Crystal & Space group & Case & Theory & Magnetic moment [μB/atom] \\
\hline
intermetallic Fe$_{4}$NiGa$_{2}$ & R-3m & +1.5% biaxial strain in the (0001) plane & LDA & 1.17 \\
FeRhPdGa & F-43m & - & PBEsol+SOC & 0.85 \\
Mn2AlGa & P4/mmm & on the lattice of Mn2CuGa & PBEsol & 1.15 \\
MnCN$_{2}$ & P-6m2 & - & OFR2 & 0.00 \\
intermetallic Mn$_{5}$Fe$_{4}$Pd & P4/mmm & - & WC & 1.67 \\
β-USi2 & P6/mmm & +3% biaxial strain in the (10-10) plane & r2SCAN & 0.72 \\
manganese vanadium boride MnV$_{5}$B$_{8}$ & C2 & -1.5% biaxial strain in the (100) plane, other dimensions held & HSE06 & 0.21 \\
europium silver silicide EuAg$_{2}$Si$_{2}$ & I4/mmm & - & PBEsol+SOC & 1.34 \\
barium samarium germanide BaSmGe$_{2}$ & Cmcm & - & r2SCAN & 1.54 \\
C$_{4}$H$_{12}$Br$_{4}$FeP & F-43m & +1% biaxial strain in the (001) plane & r²SCAN+D3(BJ) & 0.23 \\
intermetallic Pt$_{7}$Ni$_{4}$ & P-1 & +1% biaxial strain in the (010) plane & r2SCAN & 0.55 \\
Fe4Pt6CoNi & P4/mmm & at 2 GPa & HSE06 & 1.53 \\
CmPd$_{3}$ & Pm-3m & +1.5% uniaxial strain along [110] & rVV10 & 0.00 \\
H4MnSb3NS6 & R3 & - & r2SCAN & 0.33 \\
intermetallic Co$_{9}$AuSn$_{2}$ & P-3m1 & - & r2SCAN & 1.22 \\
intermetallic Fe$_{14}$AlPb & Cmmm & on the lattice of Fe14AlGe & HSE06 & 2.45 \\